* reaction Ni(dmap)2(g) + 2 SiH4(g) → NiSi2(s) + 2 CH3N(CH3)CH2C(CH3)O(g) + 5 H2(g), dmap: 1-dimethylamino-2-propoxide: CCSD(T) with measured sublimation enthalpies and rev-vdW-DF2's formation energy of the solid reaction enthalpy ΔH at T = 298 K -0.17 eV
* SiH2N(CH3)2(ads) → SiHN(CH3)2(ads) + H(ads) on Si-terminated Mo3Si(110): rev-vdW-DF2 d(Si–H) at the transition state for the bond being cleaved 2.53 Å, transition-state imaginary-mode wavenumber with immobile slab atoms, sign dropped 445 cm⁻¹, net adsorbate charge at the transition state from Bader analysis -0.70 e, ZPE correction to the forward barrier -0.08 eV
* the gas-phase reaction Ag(hfac)(thf) → Ag(hfac) + THF, hfac: hexafluoroacetylacetonato, thf: tetrahydrofuran: a collision-limit estimate on CCSD(T)//PBE0-D3(BJ) (remark: not checked against measurements) upper limit of log10 k∞ (k∞ in s⁻¹) at 200 °C 9.2, upper limit of log10 k∞ (k∞ in s⁻¹) at 300 °C 10.9, upper limit of log10 k∞ (k∞ in s⁻¹) at 400 °C 12.1
* Co at the Σ9 symmetric tilt grain boundary with [1-10] tilt axis and (221) habit plane in fcc Cu, areal solute density 1/0.77 nm⁻²: DFT (PBEsol) (remark: the same calculation in r2SCAN missed its lab check) solute segregation energy to the lowest-energy site from a substitutional site in bulk Cu (negative if bound) 0.00 eV